the manganese platinum nickel silicide Mn3Pt8Ni12Si6 (space group Fm-3m) was studied in DFT (PBE), where its lattice constant a equals 11.60 Å.